Calculated properties

At the LAK on r²SCAN geometries level, an In atom (bonded to 5 O; 3.02 Å from the defect) at an O vacancy holding one H (charge +1; as H on metal; the missing O was bonded to 3 In and 1 Ga; nearest metals Ga at 1.9 Å, In at 2.3 Å, In at 2.4 Å, In at 2.5 Å and In at 3.0 Å) in low-density amorphous InGaZnO<sub>4</sub> (5.53 g/cm³) (remark: such values missed their lab check, which had only other elements; a learned potential made the glass) shows a ¹¹⁵In C_Q of -218 MHz.